reduced-density amorphous InGaZnO4 (ρ = 4.75 g cm⁻³), O atom (bonded to 2 In and 2 Zn at 1.99 to 2.20 Å), undefected host, quenched structure no. 5 by HSE06 on r2SCAN geometries (remark: such values missed their lab check; a learned potential made the glass) -> quadrupole coupling C_Q of ¹⁷O -2.67 MHz